Simulation summary

We ran DFT-PBEsol on a (100) slab of LaOPZn [P4/nmm, No. 129] (10.0 Å film) and found that its electron affinity is 3.02 eV.
When a (010) slab of O4PtSn [Cmmm, No. 65] (13.2 Å film) is calculated with DFT-HSE06, the electron affinity is 6.49 eV.
We ran HISS on an isolated sheet of As2STe2 [P-1, No. 2] (2 layers) and found that its electron affinity is 5.01 eV.
When a (001) slab of rutile O2Pb (3.4 Å film) is calculated with DFT-HSE06, the electron affinity is 6.55 eV.
When a (10-10) slab of O3Te [R-3c, No. 167] (4.3 Å film) is calculated with DFT-PBEsol (remark: doubtful: the cells may differ in a second way, such as a distortion that only some of them made, so their differences needn't come from the stated change), the electron affinity is 7.39 eV.
We ran DFT-HSE06 on the (100) surface of RuSeTe [P21/c] (12.3 Å film) and found that its electron affinity is 3.70 eV.
We ran MVS on the (100) surface of Ca2MoN3 [P-1] (9.8 Å film) and found that its electron affinity is 1.51 eV.
When a (010) slab of GaIn4Se2Te3 [R3m, No. 160] (4.2 Å film) is calculated with DFT-HSE06 (remark: doubtful), the electron affinity is 4.28 eV.
We ran PBEsol+D3(BJ) on an isolated sheet of AlAsSSi (remark: doubtful) and found that its electron affinity is 4.02 eV.
We ran optB88-vdW on a sheet of Sn2PtS6 [C2/m] (1 layer) and found that its electron affinity is 5.06 eV.
When a (110) slab of Br2CsF2Rb [I4mm, No. 107] (11.8 Å film) is calculated with DFT-r2SCAN, the electron affinity is 3.16 eV.
When the (001) surface of Na4UO5 [I4/m] (9.2 Å film) is calculated with PBEsol+U, the electron affinity is 1.32 eV.